Calculated properties

Crystal, Space group, Case, Theory, Remark, Result, experiment
BiP, P-6m2, -, r2SCAN, -, density of states within about 0.2 eV of the Fermi level 0.451 states/eV per atom; energy relative to the R3m structure 232.9 meV/atom, -
ReSTe, R3m, -, LDA, -, energy of formation -0.11 eV per atom, -
ordered Mg0.5Cd0.25Zn0.25O, P3m1, +2.25% shear strain between [1-100] and [0001], PBEsol, -, lowest optical phonon at the zone centre (negative if imaginary) 54.78 cm⁻¹, -
CdSnGe2O7, C2, -, r2SCAN, -, shortest distance from O to its first shell of neighbours 1.740 Å; longest distance from O to its first shell of neighbours 1.766 Å, -
Y2MnSe4, Fd-3m, -, PBE, -, density 4.673 g/cm³; mean distance to the nearest neighbour 2.652 Å; lattice constant a 11.60 Å; mean distance from the Mn site to its 4 nearest neighbours 2.566 Å, -
ordered TiTa0.5Nb0.5Ru2, P4/mmm, -, PBEsol, -, volume 14.8 Å³ per atom, -
Ta2SrBa3O9, P-3m1, -, HSE06@PBE, -, computed band gap 5.22 eV, -
Mg2Zn5O7, Cm, -2.4% biaxial strain in the (001) plane, PBEsol, -, longest distance from O to its first shell of neighbours 1.972 Å; strain normal to the (001) plane 2.341 %, -
AlScO3, Cm, -2.4% uniaxial strain along [100], LDA, doubtful: the differences between the cells may be largely numerical noise or rounding, hole mass (harmonic mean over directions) 1.643 m_e, -
GeSi2C2Sn, P3m1, -, rSCAN, doubtful: it includes the strain energy of another functional's geometry, energy of formation 0.38 eV per atom, -
SnS2, -, atomically thin sheet, r2SCAN, -, ionization potential 7.12 eV, -
ordered W0.5Mo0.5Te2, Cm, "+2% biaxial strain in the (100) plane, other dimensions held", rev-vdW-DF2, -, mean distance to the nearest neighbour 2.754 Å; shortest distance from W to its first shell of neighbours 2.752 Å; longest distance from W to its first shell of neighbours 2.758 Å, -
AlB5Sb6, P-62m, -, LDA, -, density of states within about 0.4 eV of the Fermi level 0.132 states/eV per atom, -
NiPtPd, P3m1, -, MACE-MPA-0 (machine-learned potential), -, volume 14.2 Å³ per atom, -
Mo2WTaP4, Pmm2, -1.6% biaxial strain in the (001) plane, r2SCAN, -, "density of states within about 0.2 eV of the Fermi level 0.356 states/eV per atom; energy relative to the unstrained cell 11.68 meV/atom; mean in-plane stress, positive in tension -7.916 GPa", -
Ge3Sn, P-6m2, -, GFN1-xTB (tight binding), -, volume 26.3 Å³ per atom, -
GaIn2Sb3, Cm, -, r²SCAN+D3(BJ), doubtful: it includes the strain energy of another functional's geometry, energy of formation -0.17 eV per atom, -
cubic ZrO2, Fm-3m, -, HSE03, -, computed band gap 4.80 eV, "band gap 5.8 eV (cubic fluorite, indirect)"
ordered W0.5Mo0.5Se2, Pmma, +2% biaxial strain in the (100) plane, PBE+D3(BJ), -, lattice constant a 12.64 Å; lattice constant b 3.343 Å; lattice constant c 5.791 Å; density 8.084 g/cm³; mean distance to the nearest neighbour 2.541 Å; shortest distance from W to its first shell of neighbours 2.539 Å, -
AlIn5N6, P31m, -, PBEsol, doubtful: the gap is so narrow that the bands may be inverted, mean electron mass 0.04 electron masses, -
zinc-blende BSb, -, -, PBE+D3(BJ), -, volume 17.9 Å³ per atom, -
ordered AlP0.5As0.25Sb0.25, R3m, -, GFN1-xTB (tight binding), -, shear modulus (Hill average) 16.78 GPa; Young's modulus (Hill average) 46.58 GPa; elastic constant C11 108.3 GPa; elastic constant C12 60.20 GPa; elastic constant C13 39.94 GPa; elastic constant C33 127.8 GPa, -
delafossite TaAgN2, R-3m, +0.5% biaxial strain in the (11-20) plane, r2SCAN, -, volume 13.6 Å³ per atom, -
BiSbS3, Immm, at 2 GPa, r²SCAN+D3(BJ), -, volume 23.4 Å³ per atom, -